Simulation summary

- reaction Rh(CH2CHCH2)(CO)2(g) + 5/2 HCHO(g) → Rh(s) + CH3CHCH2(g) + 9/2 CO(g) + 2 H2(g): CCSD(T) with measured sublimation enthalpies reaction enthalpy at 298 K -0.10 eV
- AlMe2Cl adsorbed on bare monoclinic ZrO2(001), non-dissociative adsorption, θ = 0.93 nm⁻²: r2SCAN+rVV10 (remark: the surface is metastable, as it has a lower form; at best metastable, as a reacted form is lower in r2SCAN+rVV10; a bond of the surface opens) net Bader charge on the adsorbate 0.12 e, vacuum level shift on adsorption 0.03 eV
- Mo (space group Im-3m), step along [0-11] (that of faces tilted towards (100)) on the (211) surface, unreconstructed, one layer high, from the vicinal (411) surface with terraces 4.5 Å wide: DFT (PBEsol) (remark: such dipoles came out smaller than the few measured ones) step dipole moment per period (positive if it lowers the work function) 0.145 D
- gas-phase dissociative ionization e⁻ + GaMeF → GaF + CH3⁺ + 2 e⁻: ωB97M-V//ωB97X-D3(BJ) (remark: not checked against measurements) thermochemical threshold energy at 0 K 10.41 eV
- missing O atom near the interface of amorphous HfO2 with amorphous InGaZn4O7, mixed Ga/Zn coordination (1 Ga, 3 Zn), 2.7 Å inside a-InGaZn4O7 from interface 1: hybrid DFT (HSE06) (remark: one site in one model) net spin moment (charge state +2) 0.00 μB, shortest distance across the vacancy, Zn-Zn (charge state +2) 3.16 Å
- gas-phase reaction CoH2Cl⁻ → CoH2⁻ + Cl: ωB97M-V//ωB97X-D3(BJ) (remark: not checked against measurements; unsure, as CCSD(T) disagrees) dissociation energy at 0 K 4.24 eV
- hydroxylated m-HfO2(-111) (2.3 terminal OH and 2.3 μ-OH per nm²), band of the bend of OH bonded to two Hf (the higher in wavenumber of 2 such; one mode per cell) at the reacting site before the step OH* + CF3COOH → O2CCF3* + H2O, cell area 1.3 nm²: DFT (PBEsol) (remark: not checked against measurements) infrared intensity (per cell, field normal to the surface) 0.0 km/mol
- cubic Au (space group Fm-3m): PBEsol on rescaled r2SCAN geometries bulk density of states at the Fermi level 0.284 states/(eV atom)